DFT results

Sc2PbTe in P-6m2 by r2SCAN+rVV10 => ρ_calc 6.69 g/cm^3, ΔE vs. competing phases 36 meV per atom, cohesion energy 4.45 eV atom⁻¹, N(EF) 0.33 per eV per atom
Rb₂UTiO₆ in P4mm by r²SCAN => ρ_calc 6.31 g/cm^3, cohesion energy 5.81 eV atom⁻¹
Hf₂Si (dihafnium silicide) in I4/mcm by r²SCAN => ρ_calc 11.50 g/cm^3, ΔE vs. competing phases -90 meV per atom, N(EF) 0.38 per eV per atom [experiment: density 11.7 g/cm³ (tetragonal, calculated from lattice constants)]
ScCuBe4 in P6/mmm by r²SCAN => ρ_calc 3.64 g/cm^3, ΔE vs. competing phases -1 meV per atom, cohesion energy 4.07 eV atom⁻¹, N(EF) 0.32 per eV per atom
Hf₂IrH₂ in I4/mmm by r²SCAN => ρ_calc 14.96 g/cm^3, cohesion energy 5.63 eV atom⁻¹, N(EF) 0.514 per eV per atom
CuAl₂Ge₂As₅ in C2 by r2SCAN+rVV10 => ρ_calc 4.79 g/cm^3, ΔE vs. competing phases 23 meV per atom, cohesion energy 3.76 eV atom⁻¹
TiTc₂ in I4/mmm by r²SCAN => ρ_calc 9.23 g/cm^3, cohesion energy 6.14 eV atom⁻¹, N(EF) 0.597 per eV per atom
La₃Ge in Cmcm by r²SCAN => ρ_calc 6.20 g/cm^3, cohesion energy 4.46 eV atom⁻¹